We ran DLPNO-CCSD(T)/CBS//B3LYP-D4 plus ωB97M-V/SMD solvation on the reaction of H3PO4 with SiH3(NHSiH3) in water to give SiH3(NH2) and P(O)(OH)2(OSiH3) (non-ionized species at 1 mol·L⁻¹ in pure water, solvent not modeled explicitly) (remark: checked against only a few measurements) and found that its ΔG at 25 °C is -27.9 kJ/mol.
When the reaction in water with reactants H3PO4 and InCl2(AsH2)(H2O) and products P(O)(OH)2(OInCl2(H2O)) and AsH3 (non-ionized species at 1 mol·L⁻¹ in pure water, solvent not modeled explicitly) is calculated with PBE0-D3(BJ)/SMD//B3LYP-D4 (remark: checked against only a few measurements), the ΔG at 25 °C is 19.6 kJ/mol.
We ran ωB97M-V/SMD//B3LYP-D4 on the H3PO4 + Si(OH)(OSiH3)3 reaction leading to H2O + Si(OSiH3)3(OP(O)(OH)2) in an aqueous medium (non-ionized species at 1 mol·L⁻¹ in pure water, solvent not modeled explicitly) (remark: checked against only a few measurements) and found that its ΔG at 25 °C is 6.7 kJ/mol and its reaction energy (electronic, no ZPE or thermal corrections) is -19.7 kJ/mol.
When the reaction of H2O2 with GeH2F(GeH3) in water to give H2O and GeHF(OH)(GeH3) (non-ionized species at 1 mol·L⁻¹ in pure water, solvent not modeled explicitly) is calculated with r2SCAN-D4/SMD//B3LYP-D4 (remark: checked against only a few measurements), the ΔG at 25 °C is -373.8 kJ/mol.